DFT results

gas-phase reaction NbCp(CO)4 → NbCp(CO)3 + CO; a collision-limit estimate on ωB97M-V//PBE0-D3(BJ) with Lindemann falloff (remark: not checked against measurements; unsure, as CCSD(T) disagrees; a ground state's spin is unsure; the products need a change of spin); log10 of an upper bound on the rate constant in s⁻¹ (300 °C, in 100 Pa of N2) 4.4
Si (Fd-3m) with Mn on 0.781% of the Si sites (3.9×10²⁰ cm⁻³), periodic array of neutral dopants, at the undoped r2SCAN lattice, no spin-orbit coupling; LAK on r²SCAN geometries (remark: not checked against measurements); magnetic moment per dopant 3 μB; magnetic moment on Mn 3.57 μB; magnetic moment on Mn's neighbors -0.35 μB
In-Ga-Zn oxide (amorphous, 1:3:2 metal atomic ratio), Zn atom (bonded to 4 O; to 5 O without the defect; 2.35 Å from the defect) at an O vacancy (charge +2; the missing O was bonded to 3 Ga and 1 Zn; nearest metals Ga at 2.1 Å, Ga at 2.3 Å, Ga at 2.3 Å, Zn at 2.4 Å and Ga at 3.0 Å); HSE06 on r²SCAN geometries (remark: such values missed their lab check; a learned potential made the glass); quadrupole coupling C_Q of ⁶⁷Zn 19.4 MHz
amorphous Ga2O3, reaction Ga-O + H2 → Ga-H + H-O of one molecule with one Ga-O bond, at one 1.84 Å bond picked as typical, with the attacked Ga bonded to 5 O, and the leaving O to 3 Ga at angles of 99° and 129° to the bond; PBE0-D3(BJ) on r²SCAN+rVV10 geometries (remark: the same calculation in r2SCAN+rVV10 missed its lab check on reaction energies; a learned potential made the glass; the search is unsure in glasses with a metal; reducing the cations instead may be far more favourable; the attacked bond doesn't fully break); reaction energy (from the free gas and the empty glass, negative if favourable) 0.91 eV
elementary step Si₂H₆* → SiH₃SiH₂* + H* on the Rh(111) surface precovered by 2.5 Me-amd nm⁻², 1.57 nm² cell, Me-amd: N,N'-dimethylacetamidinate; RPBE//rev-vdW-DF2 (remark: it may split as it lands; the saddle has no imaginary mode on a rigid slab; the saddle is mainly another motion than the bond's breaking; further bonds break past the saddle; the reactant is unbound in this method, so this means little); activation barrier from the adsorbed reactant 0.78 eV
reaction Ru(C2H5)Cp(CO)2* → Ru(CH3CH)Cp(CO)2* + H* on Ru(10-15) precovered with 1.8 (Cp) per nm², 1.69 nm² surface supercell; rev-vdW-DF2 (remark: the barrier may be far too high, as the path may not begin at the reactant's lowest pose); C-H distance in the transition state (breaking bond) 1.42 Å; magnitude of the transition state's imaginary frequency (rigid slab) 589 cm-1; net Bader charge on the adsorbate in the transition state -1.10 e; zero-point correction to the forward barrier -0.18 eV
β-Si₃N₄(0001) (NH₂: 6.0 nm⁻², NH: 6.0 nm⁻²), band of the twist of NH2 bonded to Ru and Si (mixed with the rock of CH3 bonded to C; 2 modes per cell) at the reacting site after the step Ru(dmbd)(CO)3 → Ru(dmbd)(CO)2* + CO (dmbd = 2,3-dimethylbutadiene), 1.5 nm² supercell; r²SCAN+rVV10 (remark: such values missed their lab check in r2SCAN+rVV10; the product may have lower forms); harmonic wavenumber (intensity-weighted mean) 1019 cm-1; harmonic wavenumber with D in place of H 804 cm-1
SnO₂ glass, reaction Sn-O + CH3OH → Sn-OCH3 + H-O of one molecule with one Sn-O bond, for one 2.28 Å Sn–O linkage taken as typical, its attacked Sn starting with 6 bonds to O and its outgoing O with 3 to Sn at 100° and 136° to the linkage, once the molecule has reacted; r²SCAN+rVV10 (remark: a learned potential made the glass; other bonds change too; the molecule falls apart with no barrier); distance from the attacked Sn to the leaving O 3.91 Å; distance from the attacked Sn to the molecule's O 2.27 Å; distance from the molecule's O to the transferred H 2.65 Å; distance from the leaving O to the transferred H 0.98 Å
BN (F-43m), Be on B's site next to Be on B's site, in its lowest form at each charge; HSEsol (remark: not checked against measurements); lowest principal value of the elastic dipole (positive if it expands the crystal) (charge -1, Fermi level at the valence band top) 5.4 eV; middle principal value of the elastic dipole (positive if it expands the crystal) (charge -1, Fermi level at the valence band top) 16.8 eV; highest principal value of the elastic dipole (positive if it expands the crystal) (charge -1, Fermi level at the valence band top) 18.7 eV
reaction Pt(CH2)(CH3)(cod)* → Pt(CH3)(cod)* + CH2* on Pt(111), cod: 1,5-cyclooctadiene; harmonic transition-state theory on RPBE//rev-vdW-DF2 (remark: an adsorbate's ring lies on the surface, and has nearly left its metal); log10 of the forward rate constant in s⁻¹ (200 °C) 10.8; log10 of the forward rate constant in s⁻¹ (300 °C) 11.2; log10 of the forward rate constant in s⁻¹ (400 °C) 11.6
the aqueous cleavage of the Si-N bond of Si(NH2)2(OH)-N(SiH3)2 (a cluster model of silicon nitride) by H2PO4⁻, 3 further explicit waters, etchant at 1 mol/L, associative path; LC-ωPBE-D3(BJ)/SMD//B3LYP-D4 (remark: this method missed its lab check; the change with temperature is unreliable; ωB97M-V's Si-N barriers are far below those from measured etch rates); log10 of the Eyring rate per bond in s⁻¹ (80 °C, 1 mol/L of etchant) 7.0; log10 of the Eyring rate per bond in s⁻¹ (160 °C, 1 mol/L of etchant) 6.1
amorphous In-Ga-O with In:Ga = 3:1, In atom (bonded to 6 O; 3.29 Å from the defect) at interstitial H (charge -1; as H on metal; nearest metals In at 1.8 Å, Ga at 2.1 Å, In at 2.7 Å, In at 2.9 Å and In at 3.3 Å); r²SCAN (remark: not checked against measurements; a learned potential made the glass; usually not the lowest form at this charge; without the cell's charged background, about 0.2 eV higher per unit of positive charge; with the core hole its sign may differ); initial-state In 1s binding-energy shift (relative to its element's mean in the defect-free film) -0.24 eV; initial-state In 1s binding-energy shift (relative to the same atom without the defect) -0.09 eV